Q: What does DFT (r2SCAN) give for rhombohedral CoFeSb<sub>2</sub>Ti<sub>2</sub> [R3m] (remark: doubtful)?
A: The DOS near E<sub>F</sub> (about ±0.2 eV) is 0.469 states/eV per atom, the degree of spin polarisation around E<sub>F</sub> is -88.80 %, the G<sub>H</sub> is 71.58 GPa, the Young's modulus E in the Hill approximation is 181.1 GPa, the elastic stiffness c11 is 216.9 GPa and the elastic stiffness c12 is 84.66 GPa.

Task: estimate the PET-OMat-S (machine-learned potential) result for the (100) tetragonal CaFeNiSi<sub>2</sub> surface [I-4m2] (7.7 Å film).
Answer: surface energy σ 1.58 J/m²

Task: estimate the HSE06+D3 result for a sheet of NbSe2Br2 [C2/m] (1 layer) (remark: doubtful).
Answer: hole effective mass m<sub>h</sub>* harmonically averaged over directions 3.054 m₀

Task: estimate the TM result for V5Ru2 [C2/m].
Answer: DOS near E<sub>F</sub> (about ±0.2 eV) 0.651 states/eV per atom